Computed values

With r2SCAN meta-GGA, we obtain for Nb$_5$Rh$_6$Au in Immm an interband ε2 (0.5 eV) of 117, an interband ε2 (0.75 eV) of 92, an interband ε2 (1 eV) of 65, an interband ε2 (1.25 eV) of 49, an interband ε2 (1.5 eV) of 40 and an interband ε2 (2 eV) of 32.